An O atom (bonded to 3 In; 3.37 Å from the defect) at an O vacancy (charge 0; the missing O was bonded to 3 In; nearest metals In at 1.7 Å, In at 2.3 Å, In at 2.5 Å, In at 3.0 Å and In at 3.2 Å) in non-crystalline In-Zn oxide of metal composition In:Zn = 2:1 was studied in HSE06 on r2SCAN geometries (remark: such values missed their lab check; a learned potential made the glass; the structure isn't a minimum in HSE06), where its NQCC C_Q for ¹⁷O equals 5.82 MHz.

Within r2SCAN+rVV10, Hf0.5Zr0.5O2 + 3.12 at.% Ba (cation basis), orthorhombic Pbca, antipolar, with 1.56% of O sites empty to balance the dopant charge (clamped to the polar phase's (111) plane at -2% biaxial strain, in its own lowest orientation, one quasi-random Zr16Hf15BaO63 cell) (remark: not checked against measurements) is found to have a smallest pseudocubic lattice constant of 4.989 Å, an intermediate pseudo-cubic cell parameter of 5.067 Å and a largest of the three pseudocubic cell lengths of 5.224 Å.

A W atom (bonded to 1 O at 2.17 Å and 10 W at 2.71 to 3.22 Å; bonded to the added O; 2.2 Å into the electrode from the electrode's outer plane) at interstitial O (2.5 Å into the electrode from the electrode's outer plane) in a stack of m-HfO2(010) between W(110) electrodes was studied in PBEsol ΔSCF on r2SCAN geometries (remark: atoms' shifts narrowly missed their lab check; one small model of the interface), where its ΔE_B(W 4f) relative to the same atom in the defect-free system equals 0.30 eV, its initial-state contribution to the W 4f core-level shift relative to the same atom without the defect equals 0.39 eV and its ΔE_B^final(W 4f), screening term only, vs. the same atom without the defect equals -0.09 eV.

Vacancy-assisted Mn migration in Pd2 Si1 (P-62m, hexagonal) (on Pd's site, paired with a vacancy of Pd) was studied in r²SCAN, where its Q_B(Mn, TS) from Bader charge analysis equals 0.91 e, its magnetic moment of Mn at the transition state equals 3.95 μB, its defect relaxation volume in the saddle-point configuration equals 5.0 Å^3, its nearest manganese-silicon distance at the transition state equals 2.67 Å and its nearest manganese-palladium distance at the transition state equals 2.76 Å.